Computed values

TiMn3 [C2/m] by DFT-r2SCAN => NN Mn–Mn separation 2.38 Å, NN Ti–Mn separation 2.76 Å
CeH₂Cl₆ [C2/c] by r2SCAN+rVV10 => NN H–Cl separation 1.29 Å, NN Ce–Cl separation 2.50 Å
Hg₂TiV₂S₆ [C2/m] by r2SCAN+rVV10 => NN V–S separation 2.36 Å, NN Ti–S separation 2.38 Å, NN Hg–Hg separation 2.86 Å
ScZr₂Ru₃ [P3̄m1] by DFT-r2SCAN => NN Zr–Ru separation 2.75 Å, NN Sc–Ru separation 2.78 Å
CoIrP [F4̄3m] by DFT-r2SCAN => NN Co–P separation 2.32 Å, NN Ir–P separation 2.32 Å
FePt₂Cd [P4/mmm] by DFT-r2SCAN => NN Fe–Pt separation 2.62 Å, NN Cd–Cd separation 2.89 Å
Mg(SCN)₂·4H₂O [P2₁/c] by r2SCAN+rVV10 => NN H–O separation 0.97 Å, NN N–C separation 1.17 Å, NN C–S separation 1.63 Å, NN Mg–O separation 2.05 Å
HfCuGa₅ [P4/mmm] by DFT-r2SCAN => NN Cu–Ga separation 2.49 Å, NN Ga–Ga separation 2.68 Å, NN Hf–Ga separation 2.87 Å